Nb₂W₂MoS₁₀, Se_S (site 4 of 5) in a sheet, 1 out of 20; DFT-LDA; work function 5.99 eV
CaPd2As2 [I4/mmm], (100) surface, 4.3 Å film; GGA-PBEsol; work function 4.23 eV
monoclinic Ti₃SeS₂(0 1 0) [Cm], 8.2 Å thick layer; r²SCAN; work function 3.65 eV
MoSe₂, P_Se in a sheet, 12.5% P doping; GGA-PBEsol; work function 5.40 eV
VC, (001) film, about 8 Å thick, with Zr for the outermost V; GGA-PBE; work function 4.31 eV
cubic YB₆(1 1 1) [Pm3̄m], 9.3 Å thick layer; r²SCAN; work function 4.26 eV; vs lab value: YB6 (Pm-3m): work function 2.2 eV (apparent (Richardson) work function, thermionic emission)
tetragonal SnCuO₂ [P4mm], 2D sheet, 4 layers thick; r2SCAN+D3(BJ) (remark: doubtful); work function 5.22 eV
B1 HfC(1 1 0), 9.9 Å thick layer; GGA-PBE; work function 3.53 eV; vs lab value: HfC (Fm-3m): work function 3.4 eV
tetragonal Li₃In(1 0 0) [I4/mmm], 8.4 Å thick layer; r²SCAN; work function 3.43 eV
orthorhombic NbMn(0 1 0) [Cmmm], 8.9 Å thick layer; GGA-PBEsol; work function 4.48 eV
kotulskite (PdTe) [P6₃/mmc], (112̄0)-oriented surface, 10.5 Å thick layer; DFT-LDA; work function 5.05 eV
C54 TiSi2 [Fddd], (001) surface, 8.5 Å film; DFT-LDA; work function 3.93 eV; vs lab value: TiSi2 (Fddd): work function 3.95 eV
orthorhombic FeSb₂(0 1 0) [Pnnm], 9.6 Å thick layer; GGA-PBEsol (remark: doubtful); work function 4.68 eV
dhcp Al(0001), 6.9 Å thick layer; rSCAN; work function 3.97 eV; vs lab value: Al (α-Al, fcc, Fm-3m): work function 4.28 eV
cubic ReSTe(0 0 1) [F4̄3m], 15.1 Å thick layer; GGA-PBE; work function 4.68 eV
TiSi, thin film exposing the (100) face, slab thickness of about 10 Å; GGA-PBEsol; work function 3.01 eV
NbWS2Se2, neutral Se-on-S antisite (next to 1 Nb and 2 W) in a sheet, 36-atom cell; r²SCAN (remark: doubtful); work function 5.83 eV
trigonal Ge₄Si₃C(112̄0) [P3m1], 5.7 Å thick layer; PW91; work function 4.75 eV
orthorhombic PtPdGe₂(0 1 0) [Pmc2₁], 18.5 Å thick layer; r²SCAN; work function 4.75 eV
C, N_C in a sheet, 1 out of 32; r²SCAN (remark: doubtful); work function 3.43 eV
monoclinic CoAl₇(0 1 0) [C2/m], 5.7 Å thick layer; GGA-PBEsol; work function 4.21 eV
orthorhombic CoNiSi(1 0 0) [Pmn2₁], 5.5 Å thick layer; r²SCAN; work function 4.92 eV
hcp Pd(0001) [P6₃/mmc], 11.4 Å thick layer; DFT-LDA; work function 5.76 eV; vs lab value: Pd (fcc, Fm-3m): work function 5.12 eV
orthorhombic W₂MoSi₆(0 0 1) [C222], 6.6 Å thick layer; HSE; work function 4.34 eV
monoclinic RuIr(1 0 0) [C2/m], 4.4 Å thick layer; GGA-PBEsol; work function 5.33 eV
orthorhombic NbWSi₄(1 0 0) [Cmmm], 9.1 Å thick layer; GGA-PBEsol; work function 4.25 eV
rhombohedral LaY(112̄0) [R3m], 3.7 Å thick layer; r²SCAN; work function 2.68 eV
CdI2-type FeBr₂, 2D sheet, 5 layers thick; GGA-PBE; work function 5.10 eV
MgCuAl₂, thin film exposing the (001) face, t ≈ 14 Å, outermost Al atoms replaced with Ti; GGA-PBEsol; work function 3.04 eV
CoNiIn2 [P4/mmm], (110) surface, 6.6 Å film; GGA-PBEsol; work function 4.59 eV
orthorhombic Ta₂WSi₆(0 0 1) [C222], 19.6 Å thick layer; AM05; work function 3.90 eV
WGeSi, (100) film, about 8 Å thick, with C for the outermost Ge; GGA-PBE; work function 4.76 eV